- Na₃OCl(100) covered by NiSb₂(101): r²SCAN+rVV10 shortest interatomic distance across the interface 2.21 angstrom, interface dipole barrier 2.92 eV
- F-43m NiMnSb(111) on P21/c Bi2O3(10-1): r²SCAN+rVV10 shortest interatomic distance across the interface 1.84 angstrom, interface dipole barrier 0.185 eV
- NaTlO₂(101̄4) covered by TaS₂(0001): r²SCAN+rVV10 shortest interatomic distance across the interface 3.08 angstrom, interface dipole barrier 0.789 eV
- Zr₂N₂S(0001) covered by cubic TaN(100): r²SCAN+rVV10 shortest interatomic distance across the interface 2.11 angstrom, interface dipole barrier -1.05 eV
- CuGaS₂(101) covered by BiPO₄(101̄0): r²SCAN+rVV10 shortest interatomic distance across the interface 1.85 angstrom
- SrIn₂P₂(0001) covered by Yb₃Si₅(101̄0): r²SCAN+rVV10 shortest interatomic distance across the interface 2.61 angstrom, interface dipole barrier -0.962 eV
- AlP(110) covered by SrTl(110): r²SCAN+rVV10 shortest interatomic distance across the interface 3.07 angstrom, interface dipole barrier -1.48 eV
- PbCl₂(001) covered by δ-NbN(100), lattice match 3: r²SCAN+rVV10 shortest interatomic distance across the interface 2.60 angstrom, interface dipole barrier -0.648 eV